- Zr2NiC [Cmcm, #63]: r²SCAN field gradient Vzz (Ni) -9.44 ×10²¹ V/m², field gradient's asymmetry (Ni) 0.73, quadrupole coupling size (Ni) 37.0 MHz, highest NQR line (Ni) 20.1 MHz, field gradient Vzz (C) -0.91 ×10²¹ V/m², field gradient's asymmetry (C) 0.03